{"formula": "Pt2Al3", "sg": "No. 164", "case": "freestanding [10-10]-oriented nanowire, 0.75 nm in diameter,, 20 atoms/cell, cell formula Al12Pt8", "xc": "r2SCAN", "bond deficit of the ideal cut normalised to the bulk bond count (r_cut = 3.09 Å) [%]": 32, "undercoordinated atom fraction (as cut, before relaxation) [%]": 90}
{"formula": "ScAl", "sg": "Pm-3m", "case": "free-standing 0.6 nm diameter [100] nanowire, 5 atoms per repeat, as Al3Sc2", "xc": "r2SCAN", "bond deficit of the ideal cut normalised to the bulk bond count (r_cut = 3.51 Å) [%]": 49, "undercoordinated atom fraction (as cut, before relaxation) [%]": 100}